{"formula": "the aqueous cleavage of the Hf-O bond of Hf(OH)2F-OHf(OH)3 (a cluster model of HfO2) by H2O2 (keeping its O-O bond)", "case": "3 further explicit waters, etchant at 1 mol/L, a path on which the metal first binds the new group", "xc": "PBE0-D3(BJ)/SMD//B3LYP-D4", "remark": "this method missed its lab check; the metal has fewer neighbors than in many solids, so may react far more easily than its film; the metal may hold too few waters; ωB97M-V's barriers on metals are below measured ones; forms with a further bridge, which can be much lower, were left out", "Gibbs energy of activation at 25 °C taken as the largest increase from the reactants or any preceding minimum [kJ/mol]": 49.0, "log10 of the reaction rate per bond in 1/s from the Eyring equation at 25 °C with 1 M etchant": 4.2}
{"formula": "gas-phase dissociative electron attachment e⁻ + BH2(OSiMe3) → BH(OSiMe3)⁻ (rearranged) + H", "xc": "CCSD(T)//ωB97X-D3(BJ)", "remark": "not checked against measurements", "reaction threshold energy from thermochemistry at 0 K [eV]": 3.00}
{"formula": "non-crystalline HfO2 with 6.7 surface OH groups per square nanometer", "case": "1,3-dimethylimidazol-2-ylidene adsorbed, slab cell with a surface area of 1.19 nm²", "xc": "r²SCAN+rVV10", "remark": "one patch of a glass that a learned potential made", "Δμ_z of the cell on adsorption, with z along the outward normal and positive meaning positive end outward [e Å]": 0.51, "ZPVE contribution to the adsorption energy [eV]": 0.07, "ΔS_ads^harm at 250 °C, 1 bar [J/(mol K)]": -185}
{"formula": "bare Si(100), with buckled dimers (p(2×2))", "case": "O atom (bonded to C; one of 4 alike) of intact adsorbed Cr(CO)6, coverage 0.85 per nm²", "xc": "r²SCAN on r²SCAN+rVV10 geometries", "remark": "less sure, as electrons probably drifted into a level that the hole pulls down", "Bader charge on core-ionised O, counting the hole's positive charge [e]": -0.68, "increase in the adsorbate's Bader electron population with the core hole (an overestimate of the charge transfer)": 0.23}
{"formula": "bare C54-TiSi2(001) slab", "case": "tetraisopropoxohafnium adsorbed, slab cell with a surface area of 1.57 nm²", "xc": "optB88-vdW//r²SCAN+rVV10", "remark": "not checked against measurements; includes a rearrangement of the surface; the slab has a lower form", "adsorption energy of the intact molecule, negative when bound [eV]": -4.07}
{"formula": "cyclo[C(CH2CH3)(O)CHCHCHCH]* → EtCp* + O* on Mo(110)", "xc": "rev-vdW-DF2", "remark": "not checked against measurements", "reaction energy at infinite separation of the adsorbed species [eV]": -1.56}
{"formula": "adsorbed MoCl2 on Si-terminated tetragonal MoSi2(112)", "xc": "RPBE//rev-vdW-DF2", "remark": "the same calculation in rev-vdW-DF2 missed its lab check", "reaction energy of formation from solid molybdenum, gaseous HCl and gaseous H2 [eV]": -2.27}
{"formula": "electron-impact cracking of NbI4 gas to NbI3⁺ + I + 2e⁻", "xc": "B2GP-PLYP-D3(BJ)//ωB97X-D3(BJ)", "remark": "not checked against measurements; includes a large, rough spin-orbit shift", "reaction threshold energy from thermochemistry at 0 K [eV]": 10.28}